Computed values

PBEsol gives Ga2TeS2 [I41md] an enthalpy of formation of -0.6 eV/atom.

HISS+SOC gives AsGeMo [P4/nmm, No. 129] a N(E) within ~0.2 eV of E_F of 0.474 states/eV per atom.

PBEsol predicts that GeMnRhTi [F-43m, No. 216] has an enthalpy of formation of -0.6 eV/atom.

rVV10 gives Al4Ga4Se7Te [P3m1, No. 156] (-1% uniaxial strain along [11-20]) (remark: without LO-TO splitting) a highest Γ-point phonon frequency of 436 cm⁻¹.